Simulation summary

| crystal | space group | functional | result |
|---|---|---|---|
| yttrium palladium platinum silicide Y$_{2}$Pd$_{3}$PtSi$_{4}$ | P$\bar{4}$m2 | DFT (r2SCAN) | average Bader volume per Y atom 15.1 Å³; average Bader volume per Pd atom 20.4 Å³; average Bader volume per Pt atom 22.7 Å³; average Bader volume per Si atom 14.2 Å³ |
| RbKSiTe3 | P-1 | r²SCAN+rVV10 | average Bader volume per Rb atom 30.2 Å³; average Bader volume per K atom 23.8 Å³; average Bader volume per Si atom 16.5 Å³; average Bader volume per Te atom 53.6 Å³ |
| potassium cerium tin selenide K$_{2}$Ce$_{2}$SnSe$_{6}$ | C2/m | r²SCAN+rVV10 | average Bader volume per K atom 22.4 Å³; average Bader volume per Ce atom 19.8 Å³; average Bader volume per Sn atom 23.5 Å³; average Bader volume per Se atom 39.6 Å³ |
| indium iridium oxide In$_{2}$IrO$_{6}$ | Pnnm | DFT (r2SCAN) | average Bader volume per In atom 12.1 Å³; average Bader volume per Ir atom 10.6 Å³; average Bader volume per O atom 14.1 Å³ |
| manganese iridium antimonide MnIrSb$_{6}$ | C2/m | r²SCAN+rVV10 | average Bader volume per Mn atom 13.6 Å³; average Bader volume per Ir atom 22.8 Å³; average Bader volume per Sb atom 27.9 Å³ |
| potassium lead arsenide KPbAs | P6$_{3}$mc | r²SCAN+rVV10 | average Bader volume per K atom 22.8 Å³; average Bader volume per Pb atom 38.5 Å³; average Bader volume per As atom 36.0 Å³ |
| barium platinum hafnium oxide Ba$_{2}$PtHfO$_{6}$ | Fm$\bar{3}$m | DFT (r2SCAN) | average Bader volume per Ba atom 21.2 Å³; average Bader volume per Pt atom 12.0 Å³; average Bader volume per Hf atom 9.7 Å³; average Bader volume per O atom 12.2 Å³ |
| CuCoPtS4 | Imma | DFT (r2SCAN) | average Bader volume per Cu atom 14.0 Å³; average Bader volume per Co atom 9.2 Å³; average Bader volume per Pt atom 15.5 Å³; average Bader volume per S atom 18.9 Å³ |